DFT results

W substituting for Al at the Σ5 (310)[001] symmetric tilt grain boundary in θ-CuAl2, solute concentration per unit boundary area: 2.2 nm⁻² | r2SCAN (remark: may include another fault beside the boundary) | nearest-neighbor W-Al distance (shortest): 2.61 Å | nearest-neighbor W-Cu distance (shortest): 2.72 Å | tungsten solute charge by Bader partitioning: -2.26 e | change in grain boundary normal expansion with respect to the clean boundary: -0.01 Å